DFT results

Compound & Case & Method & Remark & Result \\
\hline
H as an interstitial at the interface of SiO2 on 4H-SiC(0001) & 1.74×10¹⁴ per cm² & r²SCAN & energies inside the oxide are probably several eV too high; an idealized interface; this method failed its lab check & energy relative to the main interface site (as an interstitial, in the interior of 4H-SiC) 0.97 eV; energy relative to the main interface site (as an interstitial, in the interface) 0.00 eV; energy relative to the main interface site (as an interstitial, in the interior of SiO2) 0.25 eV \\
LaRu2 on AlGaN2(10-10) & - & r²SCAN with HSE06 band edges & this method failed its lab check & electron barrier 2.02 eV; hole barrier 2.16 eV \\
crystalline V$_{3}$AlN$_{4}$ on top of HfO$_{2}$ & - & r²SCAN & a learned potential made the glass & work function of the parted electrode 3.093 eV; unrelaxed work of separation 1.932 J/m² \\
ZrMo$_{2}$(100) deposited on MgSiAs$_{2}$(101) & - & r²SCAN+rVV10 & this method failed a lab check: work of separation & work of separation 3.29 J/m² \\
crystalline Ta$_{3}$Ti on top of Al$_{2}$O$_{3}$, with 4.5 interfacial O atoms per nm² & - & r²SCAN with HSE06 band edges & a learned potential made the glass; doubtful & hole barrier 4.391 eV \\
c-BN(110) deposited on Ti(0001) & - & r²SCAN+rVV10 & this method missed its lab check & static permittivity of the film's bulk crystal along the normal 6.94; electronic permittivity of the film's bulk crystal along the normal 4.47 \\
Fm-3m YSe(100) on Pnma Sr2Sn(001) & - & r²SCAN+rVV10 & - & shortest distance across 3.00 Å; interface dipole 0.13 eV \\
ScB$_{2}$(10$\bar{1}$1) deposited on CaS(100) & - & r²SCAN+rVV10 & this method failed a lab check: work of separation & work of separation 0.84 J/m² \\
Tl2PtCl6(111) (Fm-3m) on top of HgF2(111) (Fm-3m) & - & r²SCAN+rVV10 with HSE06 band edges & - & valence offset (film less substrate) 0.64 eV; conduction offset (film less substrate) 0.72 eV \\
MoSi$_{2}$ contact on Si(110), with Zn segregation & - & r²SCAN & - & interface energy 1.72 J/m² \\
GaSe(0001) (P6$_{3}$/mmc) deposited on HfSiO$_{4}$(101) & - & r²SCAN+rVV10 & - & work of separation 0.48 J/m²; shortest distance across 2.93 Å; interface dipole -0.44 eV \\
junction between ZnTe and AlP$_{0.125}$Sb$_{0.875}$ on a (110) AlSb substrate & - & HSE06+SOC & this method failed a lab check: barrier for electrons & electron barrier from the first layer into the second -0.059 eV \\
Rh(001) coating on orthorhombic perovskite-type LaScO$_{3}$(100) & - & r²SCAN+rVV10 & - & spacing 1.59 Å \\
amorphous SiO2/largely crystalline HfO2 with an oxide layer of 50% Ag and 50% Sr, at 10.9×10¹⁴ cations/cm² & - & r²SCAN & a learned potential made the glass; this method failed its lab check & threshold shift -1.502 V; added thickness 3.344 Å; energy per cation from its crystalline oxide -0.480 eV \\
P-4m2 InGaP2(112) [zincblende (110)] on I-42d MgGeAs2(110) & - & HSE & not checked against measurements & valence offset (film less substrate) -0.06 eV; conduction offset (film less substrate) 0.21 eV \\
Ti$_{5}$Si$_{3}$(10$\bar{1}$0) deposited on Ca$_{2}$Si(011) & - & r²SCAN+rVV10 & - & shortest distance across 2.68 Å; interface dipole 1.68 eV \\